Calculated properties

Crystal & Symmetry & Functional & Formation energy from the elements [eV atom⁻¹] \\
\hline
RhPtAs & F-43m & r²SCAN & -0.3 \\
CoPd$_2$Au & #123 & r²SCAN & 0.0 \\
Zr$_5$SnSb$_2$ & #140 & r²SCAN & -0.7 \\
La$_6$Sb$_2$PTe$_3$ & #12 & r2SCAN+rVV10 & -1.8 \\
Yb$_2$Fe$_2$O$_7$ & #227 & r2SCAN+U & -2.4 \\
In$_{13}$Sn$_3$ & #38 & r²SCAN & 0.0 \\
MnRh$_3$ & #65 & r²SCAN & -0.2 \\
RbTlSb & #12 & r2SCAN+rVV10 & -0.4 \\
LaYSe$_2$ & #166 & r2SCAN+rVV10 & -2.2 \\
Fr6Cl5 & C2/m & r2SCAN+rVV10 & -2.0 \\
Sc$_4$SnSbN$_2$ & #187 & r²SCAN & -1.4 \\
Sc$_2$Co$_3$Cu & #166 & r²SCAN & -0.3 \\
PaSnN & #129 & r²SCAN & -1.3 \\
La$_3$Ni$_4$Sb$_4$ & #71 & r²SCAN & -0.8 \\
SrPtCu2 & Pmmn & r²SCAN & -0.4 \\
Y2CO & R-3m & r²SCAN & -1.9 \\
Rb$_4$Au$_3$Cd & #25 & r²SCAN & -0.3 \\
AuInSi$_2$Te$_6$ & #15 & r2SCAN+rVV10 & -0.1 \\
RbAtCl$_4$ & #140 & r2SCAN+rVV10 & -1.2 \\
Sr2CaSe3 & Immm & r2SCAN+rVV10 & -2.4 \\
BaAuP & #198 & r2SCAN+rVV10 & -1.0 \\
ordered Zr$_{0.5}$Ti$_{1.5}$Pd & #99 & r²SCAN & -0.4 \\
Ba$_2$PdIn$_2$ & #12 & r²SCAN & -0.6 \\
Ta$_3$PtN & #11 & r²SCAN & -0.8 \\